First-principles data

We ran r2SCAN on Ru2NiGeSi2 (P4/mmm) and found that its formation energy is -0.36 eV per atom.
When Se substituting for Pd in kotulskite (palladium monotelluride) (P63/mmc) (1 in 16) is calculated with PBEsol, the substitution energy E_sub is 1.46 eV.
When the (001) surface of CaAuAl2 (Cmcm) (3.5 Å film) is calculated with PBEsol, the DOS within ~0.2 eV of EF is 0.842 states/eV per atom.
We ran LDA on the dimanganese boride(010) surface (Fddd) (5.3 Å film) (remark: doubtful: it includes the strain energy of another functional's geometry) and found that its surface energy σ is 4.73 J/m².
We ran PBEsol on Li substituting for Cu in SrCuGe (P4/nmm) (1 in 8) and found that its DOS within ~0.4 eV of EF is 0.510 states/eV per atom.
When the SrIrBN(100) surface (P4/nmm) (16.9 Å film) is calculated with HSE06 (remark: doubtful: it includes the strain energy of another functional's geometry), the surface energy σ is 1.53 J/m².
We ran HSE06 on Sb substituting for Zn in Cd2ZnWO6 (P21/c) (1 in 4) (remark: doubtful) and found that its computed largest gap near EF is 1.270 eV.
When the HfTiN2(10-10) surface (P-3m1) (8.9 Å film) is calculated with PBEsol, the surface energy σ is 2.84 J/m².
We ran WC on the (110) surface of Ir2AuZn3 (P4/mmm) (4.4 Å film) (remark: doubtful: it includes the strain energy of another functional's geometry) and found that its surface energy σ is 1.76 J/m².
When Zn substituting for Al (site 1 of 2) in Rh5InAl4 (P4/mmm) (1 in 16) is calculated with HSE06, the substitution energy E_sub is 1.20 eV.
When Y3Pt2PdIn2Sn (Amm2) is calculated with optB88-vdW (remark: doubtful), the DOS within ~0.2 eV of EF is 0.475 states/eV per atom.
We ran vdW-DF on the (100) surface of Ir3Zn (I4/mmm) (5.7 Å film) (remark: doubtful: it includes the strain energy of another functional's geometry) and found that its surface energy σ is 2.45 J/m².